r2SCAN gives BaSiGe (space group No. 10) (1/1 superlattice) an average distance d_avg from Si to the 3 nearest atoms of 2.505 Å and an average distance d_avg from Ge to the 3 nearest atoms of 2.563 Å.
r2SCAN predicts that ZnTi₂N (space group No. 166) has a calculated bandgap energy of 0.0 eV.
PBEsol gives AlFe₃Ge₂ (space group No. 123) an atomic volume of 12 Å³ per atom.
r2SCAN predicts that GaAlAu₄Mg₂ (space group No. 164) (1/1 superlattice) has an atomic volume of 18 Å³ per atom.